clean InAs(001)-(2×4)β2, reaction H2O(g) → OH* + H* (dissociative adsorption; OH goes to the In atom and H to the As atom) at a threefold atom at the trench's edge and the dimer atom that it bears (bare In and bare As), 2.96 nm² surface cell; r2SCAN+rVV10; O-In distance at the transition state (a bond that the reaction forms): 2.11 Å; H-As distance at the transition state (a bond that the reaction forms): 1.64 Å; O-H distance at the transition state (a bond that the reaction breaks): 1.55 Å; lower bound on the transition state's imaginary frequency: 784 cm-1
clean InP(110), reaction H2O(g) → OH* + H* (dissociative adsorption; OH goes to the In atom and H to the P atom) at two top atoms that face each other across a trough (bare In and bare P), 1.47 nm² cell; r2SCAN+rVV10; O-In distance at the transition state (a bond that the reaction forms): 2.15 Å; H-P distance at the transition state (a bond that the reaction forms): 1.54 Å; O-H distance at the transition state (a bond that the reaction breaks): 1.56 Å; lower bound on the transition state's imaginary frequency: 460 cm-1